DFT-r2SCAN run on amorphous InGaZnO4 of low density (4.75 g/cm³), O atom (bonded to 1 In, 1 Ga and 1 Zn; 3.86 Å from the defect) at interstitial H (charge -1; as a hydroxyl; nearest metals Ga at 2.3 Å, Zn at 2.4 Å, In at 2.6 Å, Zn at 2.9 Å and In at 3.0 Å) (remark: such values missed their lab check; a learned potential made the glass; metals trap two of the electrons, and in HSE06 such forms are almost never as stable as charge +1) finished: oxygen-17 quadrupolar coupling C_Q = 4.70 MHz, quadrupolar asymmetry = 0.33